Computed values

r²SCAN gives Mo2RhIr5 (Amm2) a stiffness matrix element C44 of 205 GPa, a stiffness matrix element C55 of 163 GPa and a stiffness matrix element C66 of 169 GPa.
r2SCAN+rVV10 predicts that Ca3TeSe2 (Immm) has a stiffness matrix element C44 of 25.2 GPa, a stiffness matrix element C55 of 47.0 GPa and a stiffness matrix element C66 of 26.1 GPa.
r²SCAN gives Mg3PtAu2Ga3 (P-62m, hexagonal) a stiffness matrix element C11 of 152 GPa, a stiffness matrix element C12 of 88.2 GPa, a stiffness matrix element C13 of 80.6 GPa, a stiffness matrix element C33 of 88.3 GPa and a stiffness matrix element C44 of 43.2 GPa.
r²SCAN gives YZn4 (Cmcm, orthorhombic) a stiffness matrix element C44 of 45.2 GPa, a stiffness matrix element C55 of 47.9 GPa and a stiffness matrix element C66 of 36.3 GPa.
r²SCAN gives TiV2PtN (P4/mmm, tetragonal) a stiffness matrix element C11 of 431 GPa, a stiffness matrix element C12 of 118 GPa, a stiffness matrix element C13 of 111 GPa, a stiffness matrix element C33 of 421 GPa, a stiffness matrix element C44 of 114 GPa and a stiffness matrix element C66 of 115 GPa.
r2SCAN+rVV10 gives Rb4YbI6 (R-3c, rhombohedral) a stiffness matrix element C11 of 21.9 GPa, a stiffness matrix element C12 of 9.0 GPa, a stiffness matrix element C13 of 7.9 GPa, a stiffness matrix element C33 of 25.1 GPa, a stiffness matrix element C44 of 9.1 GPa and a stiffness matrix element C14 of 0.6 GPa.
r²SCAN predicts that La2PtN2 (I4/mmm, tetragonal) has a stiffness matrix element C11 of 205 GPa, a stiffness matrix element C12 of 74.7 GPa, a stiffness matrix element C13 of 77.1 GPa, a stiffness matrix element C33 of 289 GPa, a stiffness matrix element C44 of 39.0 GPa and a stiffness matrix element C66 of 63.1 GPa.
r2SCAN+rVV10 predicts that C6H8N2O2 (P21/c, monoclinic) has a stiffness matrix element C11 of 19.7 GPa, a stiffness matrix element C12 of 6.9 GPa, a stiffness matrix element C13 of 17.0 GPa, a stiffness matrix element C22 of 46.4 GPa, a stiffness matrix element C23 of 9.2 GPa and a stiffness matrix element C33 of 27.3 GPa.
r²SCAN predicts that La3CS2 (C2/c, monoclinic) has a stiffness matrix element C44 of 37.0 GPa, a stiffness matrix element C55 of 58.9 GPa, a stiffness matrix element C66 of 36.2 GPa, a stiffness matrix element C15 of -16.0 GPa, a stiffness matrix element C25 of 0.0 GPa and a stiffness matrix element C35 of 15.5 GPa.
r²SCAN predicts that SnIrO4 (Cmmm, orthorhombic) has a stiffness matrix element C44 of 85.2 GPa, a stiffness matrix element C55 of 69.6 GPa and a stiffness matrix element C66 of 30.5 GPa.
r²SCAN gives MoFeRh2 (I4/mmm) a stiffness matrix element C11 of 327 GPa, a stiffness matrix element C12 of 211 GPa, a stiffness matrix element C13 of 190 GPa, a stiffness matrix element C33 of 409 GPa, a stiffness matrix element C44 of 148 GPa and a stiffness matrix element C66 of 192 GPa.
r²SCAN gives Ca2ZnMoN4 (Pmn21) (remark: elastically unstable) a stiffness matrix element C11 of 165 GPa, a stiffness matrix element C12 of 73.4 GPa, a stiffness matrix element C13 of 73.2 GPa, a stiffness matrix element C22 of 167 GPa, a stiffness matrix element C23 of 100 GPa and a stiffness matrix element C33 of 131 GPa.
r2SCAN+rVV10 predicts that C9H10NO12Pr (P-1) has a stiffness matrix element C11 of 33.9 GPa, a stiffness matrix element C12 of 23.4 GPa, a stiffness matrix element C13 of 29.8 GPa, a stiffness matrix element C22 of 82.4 GPa, a stiffness matrix element C23 of 19.2 GPa and a stiffness matrix element C33 of 78.9 GPa.
r²SCAN predicts that Y5Co2Al (I4/mcm) has a stiffness matrix element C11 of 79.6 GPa, a stiffness matrix element C12 of 48.3 GPa, a stiffness matrix element C13 of 48.0 GPa, a stiffness matrix element C33 of 66.6 GPa, a stiffness matrix element C44 of 34.3 GPa and a stiffness matrix element C66 of 36.0 GPa.
r2SCAN+rVV10 gives C2H12Cl2N8O10Sr (P-1, triclinic) a stiffness matrix element C44 of 6.8 GPa, a stiffness matrix element C55 of 6.8 GPa, a stiffness matrix element C66 of 8.7 GPa, a stiffness matrix element C14 of 2.0 GPa, a stiffness matrix element C15 of -2.2 GPa and a stiffness matrix element C16 of -2.2 GPa.
r²SCAN predicts that Sr3OS2 (C2/c, monoclinic) has a stiffness matrix element C11 of 116 GPa, a stiffness matrix element C12 of 23.1 GPa, a stiffness matrix element C13 of 41.4 GPa, a stiffness matrix element C22 of 87.2 GPa, a stiffness matrix element C23 of 22.3 GPa and a stiffness matrix element C33 of 112 GPa.
r²SCAN predicts that Ca2MnPt3 (R-3m) has a stiffness matrix element C11 of 209 GPa, a stiffness matrix element C12 of 78.6 GPa, a stiffness matrix element C13 of 68.2 GPa, a stiffness matrix element C33 of 210 GPa, a stiffness matrix element C44 of 40.2 GPa and a stiffness matrix element C14 of 6.6 GPa.
r2SCAN+rVV10 gives C10H14Br2ClN (P-1) a stiffness matrix element C24 of 4.0 GPa, a stiffness matrix element C25 of 0.8 GPa, a stiffness matrix element C26 of 4.3 GPa, a stiffness matrix element C34 of 3.5 GPa, a stiffness matrix element C35 of 0.2 GPa and a stiffness matrix element C36 of -0.9 GPa.
r²SCAN gives BaNiAl4 (Pmma, orthorhombic) a stiffness matrix element C44 of 44.8 GPa, a stiffness matrix element C55 of 32.1 GPa and a stiffness matrix element C66 of 71.2 GPa.
r²SCAN predicts that Pd7Cu2 (C2/m) has a stiffness matrix element C11 of 218 GPa, a stiffness matrix element C12 of 165 GPa, a stiffness matrix element C13 of 161 GPa, a stiffness matrix element C22 of 213 GPa, a stiffness matrix element C23 of 158 GPa and a stiffness matrix element C33 of 214 GPa.
r²SCAN gives La4CoAu2 (C2/m, monoclinic) a stiffness matrix element C46 of -2.4 GPa.
r2SCAN+rVV10 predicts that Na2YbCdSb2 (Pmc21) has a stiffness matrix element C11 of 71.8 GPa, a stiffness matrix element C12 of 23.9 GPa, a stiffness matrix element C13 of 20.7 GPa, a stiffness matrix element C22 of 63.7 GPa, a stiffness matrix element C23 of 19.0 GPa and a stiffness matrix element C33 of 60.4 GPa.
r²SCAN gives BaPbF6 (R-3m, rhombohedral) a stiffness matrix element C11 of 88.4 GPa, a stiffness matrix element C12 of 42.4 GPa, a stiffness matrix element C13 of 28.5 GPa, a stiffness matrix element C33 of 115 GPa, a stiffness matrix element C44 of 16.2 GPa and a stiffness matrix element C14 of -5.9 GPa.
r²SCAN predicts that TiTaNb2Mo (P21/m) has a stiffness matrix element C11 of 274 GPa, a stiffness matrix element C12 of 139 GPa, a stiffness matrix element C13 of 139 GPa, a stiffness matrix element C22 of 270 GPa, a stiffness matrix element C23 of 151 GPa and a stiffness matrix element C33 of 255 GPa.